Simulation summary

- amorphous Co$_{71}$Si$_{11}$Ta$_{18}$: r2SCAN meta-GGA (remark: a learned potential made the glass) c$_{v}$ (harmonic, 500 K) 0.311 kJ/(kg K), c$_{v}$ (harmonic, 600 K) 0.314 kJ/(kg K)
- amorphous SiO$_{x}$N$_{y}$ (N/(N+O) = 0.85): r2SCAN+rVV10 (remark: a learned potential made the glass) ⟨Z*⟩ of N -2.40 e, ⟨Z*⟩ of O -2.01 e, ⟨Z*⟩ of Si 3.29 e